Compound & Space group & System & Theory & Remark & Result & lab value \\
\hline
C40 TaSi2(0001) surface & - & d_slab = 11.0 Å & DFT (PBEsol) & - & work function φ 4.28 eV & TaSi2 (P6222): work function = 4.71 eV (298 K) \\
Sn3S5Se & R3 & sheet, 2 layers & PBE+D3(BJ) & - & mean nearest-neighbor separation 2.595 Å; out-of-plane distance between the outermost atoms 8.989 Å; average interlayer distance d 5.873 Å & - \\
AlIn2PAs2 & Cm & neutral In monovacancy, supercell size: 30 atoms & PBEsol+D3 & - & computed largest spacing between adjacent energy levels near the Fermi level 0.597 eV; computed energy gap between occupied and unoccupied states 0.000 eV & - \\
TiN(10-10) surface & P6_3/mmc & d_slab = 7.6 Å & DFT (PBEsol) & - & computed band-gap energy 0.00 eV & bulk TiN (rock-salt (B1), Fm-3m): band gap = 0 eV (a metal, no gap) \\
AlPO4(001) surface & P2_1 & d_slab = 13.5 Å & DFT (PBE) & - & mean nearest-neighbor separation 1.584 Å; film thickness (nucleus to nucleus) 10.14 Å; shortest interatomic distance 1.507 Å & - \\
HfTiO4 & Pmma & Pd substituting for Ti, 1 in 4 & PBEsol0 & - & computed largest spacing between adjacent energy levels near the Fermi level 3.346 eV; computed energy gap between occupied and unoccupied states 3.346 eV & HfTiO4 (orthorhombic, Pbcn): optical gap = 3.42 eV (nanostructure, nanocrystalline sputtered film, allowed indirect transition, optical transmission) \\
BiYbSb(100) surface & Amm2 & d_slab = 11.4 Å & r2SCAN meta-GGA & doubtful & near-Fermi-level density of states (DOS, window half-width ≈ 0.2 eV) 1.050 states/eV per atom & - \\
BiPO4(001) surface & Cmcm & d_slab = 14.4 Å & r2SCAN meta-GGA & - & IP 7.51 eV & - \\
wurtzite MgSe & P63mc & (11-20) surface, 10.5 Å film & PBEsol+D3 & - & conduction band minimum below the vacuum level 3.43 eV & - \\
NaHFCl & R3m & (11-20) surface, 4.1 Å film & PBE0@PBE & - & computed band-gap energy 7.41 eV & - \\
scheelite-type HfSiO4(001) surface & - & d_slab = 10.5 Å & RPBE & - & computed direct gap E_g,dir 4.663 eV & - \\
NbTaC & P3m1 & neutral interstitial Ta, supercell size: 27 atoms & DFT (PBE) & - & near-Fermi-level density of states (DOS, window half-width ≈ 0.4 eV) 0.386 states/eV per atom & - \\
wurtzite MgTe & P63mc & (10-10) surface, 8.0 Å film & WC & - & conduction band minimum below the vacuum level 3.40 eV & - \\
Ga2In2Te3S & R3m & - & PBE+D3(BJ) & doubtful: the cell and its end members may not have kept one structure & energy relative to the composition-weighted average of InGaS2 and InGaTe2 in their R3m forms 58.73 meV atom⁻¹ & - \\
galena (PbS) & Fm-3m & neutral S vacancy, 32-atom cell, S-rich & DFT (PBE) & - & E_f 2.07 eV & - \\
MgSiP2O8 & Amm2 & neutral P monovacancy (site 2 of 2), 24-atom supercell, referenced to the pure elements & PBEsol+D3 & doubtful: it includes the strain energy of another functional's geometry & E_f 12.39 eV & - \\
RhBi & - & (10-10) film, about 7 Å thick, with Sn for the outermost Bi & DFT (PBEsol) & doubtful & near-Fermi-level density of states (DOS, window half-width ≈ 0.2 eV) 0.640 states/eV per atom & - \\
InBr & Cmcm & Te substituting for Br, 1 in 12 & rev-vdW-DF2 & - & a-axis lattice constant 4.589 Å; lattice parameter b 12.30 Å; lattice constant c 4.451 Å; average nearest-neighbor distance at the 5-coordinate dopant site 3.132 Å; atomic volume change ΔΩ/Ω_0 -2.425 % & - \\
Sc2Ge2S5 & P-3m1 & Ti substitutional on Sc, sublattice concentration 1/8 & rev-vdW-DF2 & - & computed largest spacing between adjacent energy levels near the Fermi level 0.641 eV; computed energy gap between occupied and unoccupied states 0.000 eV & - \\
ReMoS2Te2 & Imm2 & As substitutional on Te (next to 2 Mo and 1 Re), 25% As doping & r2SCAN meta-GGA & - & a-axis lattice constant 7.082 Å; lattice parameter b 7.373 Å; lattice constant c 9.998 Å; average nearest-neighbor distance at the 3-coordinate dopant site 2.654 Å; atomic volume change ΔΩ/Ω_0 -1.954 % & - \\
orthorhombic NiGe(100) surface & - & d_slab = 8.1 Å & DFT-LDA & - & surface energy 2.26 J/m² & - \\
SnSi5Ge6 & Cm & - & PBE0@PBE & - & computed largest spacing between adjacent energy levels near the Fermi level 1.466 eV; computed energy gap between occupied and unoccupied states 1.466 eV & - \\
InAg(11-20) surface & P3m1 & d_slab = 4.7 Å & PET-OMAD-S (machine-learned potential) & - & surface energy 0.68 J/m² & - \\
Cd5Se2Te3 & I-4m2 & (100) surface, 6.7 Å film & PET-OMAD-S (machine-learned potential) & - & surface energy 0.30 J/m² & - \\